1. Mo₃Si (molybdenum silicide) (space group Pm3̄n), Pt_Si defect: r²SCAN Bader charge on Pt -1.43 e, atomic magnetic moment of platinum 0 μ_B, Ω_rel 4.2 Å³, shortest Pt-Mo interatomic distance 2.76 Å